Simulation summary

DFT (PBEsol) gives the band of the wag of CH2 bonded to C and Mo (mixed with the rock of CH3 bonded to C; one mode per cell) at the reacting site after the step O-MoCl4* + AlEt3 → O-MoEtCl3* + AlEt2Cl (earlier: MoCl5 binds at O-H and loses Cl as HCl) on α-cristobalite SiO2(101) surface with 4.9 single silanol groups per nm² (simulation cell of 1.6 nm²) (remark: not checked against measurements; another conformer than in r2SCAN+rVV10; the product may have lower forms) an infrared band strength per cell for out-of-plane polarisation of 0.1 km/mol.
r²SCAN+rVV10 predicts that the band of the rock of GeH2 bonded to two Ge (mixed with the rock of GeH3 bonded to Ge; one mode per cell) at the reacting site after the step Ge2H6(g) → Ge2H5* + H* (at the two atoms of one dimer (bare Ge and bare Ge)) on Si (001) (2×1 phase, H-capped elsewhere) (simulation cell of 2.4 nm²) (remark: not checked against measurements; the product may have lower forms) has an infrared band strength per cell for out-of-plane polarisation of 1.0 km/mol.
DFT (PBEsol) gives the band of the antisymmetric N-H stretch of hydrogen-bonded NH2 bonded to Hf and Si (one mode per cell) at the reacting site before the step N-HfCl3* + N2H4 → N-HfCl2(NHNH2)* + HCl (earlier: HfCl4 binds at N-H and loses Cl as HCl) on β-Si3N4(0001) with 6.0 NH2 and 6.0 NH per nm² (1.5 nm² cell) (remark: not checked against measurements) an infrared band strength per cell for out-of-plane polarisation of 43 km/mol.